DFT results

DFT (PBE) run on L12 FePd₃, (111) slab, thickness t = 4.5 Å finished: work function = 5.00 eV
DFT (PBEsol) run on C15 HfV2 (Fd-3m), neutral Hf vacancy, 24-atom cell finished: DOS within ~0.4 eV of EF = 1.444 states/eV per atom
RPBE run on Nb₄C₂PS (P-6m2, No. 187), O_{C}, biaxial ε∥ = +2.4% on (0001), doping level 1/8 (remark: doubtful: it includes the strain energy of another functional's geometry) finished: substitutional energy = -0.79 eV
PW91 run on CuAuSn, (001) film, about 13 Å thick ({001} on the underlying tetragonal axes), with In for the outermost Sn finished: computed band gap Eg = 0.00 eV
DFT (PBE) run on Nb₂WVO₈ (P2/m, No. 10), F_{O} (next to 1 Nb and 2 V), x_F = 12.5% (remark: doubtful: the cell's symmetry or starting geometry may have kept it from a lower structure) finished: DOS within ~0.4 eV of EF = 0.430 states/eV per atom, DOS spin polarization near EF = 23.72 %, total magnetic moment per cell = 1.715 Bohr magnetons, largest on-site spin moment = 1.532 Bohr magnetons
DFT-LDA run on auricupride (AuCu₃) finished: DOS within ~0.2 eV of EF = 0.265 states/eV per atom
r2SCAN meta-GGA run on MgZnSSe (P3m1, No. 156) finished: computed band gap Eg = 2.33 eV
HSE06@PBE run on InGa₂Al₃N₆ (Cm, No. 8) finished: computed band gap Eg = 2.89 eV